Computed values

At the SOGGA level, orthorhombic Ni3Co2Rh2Ir in Fmmm, no. 69 shows a net spin moment of 0.79 μB per atom. According to GGA-PBEsol, trigonal AgNiCo8 in P3m1, no. 156 (ε_biax = +2% in the (11-20) plane) has a net spin moment of 1.38 μB per atom. According to r2SCAN+SOC, tetragonal In3Rh2Fe in P4/mmm, no. 123 (remark: not the ground state) has a net spin moment of 0.40 μB per atom. At the SCAN+rVV10 level, trigonal CrMnHfO6 in P312, no. 149 (constrained to the TiMnCrO6 lattice) shows a net spin moment of 0.56 μB per atom.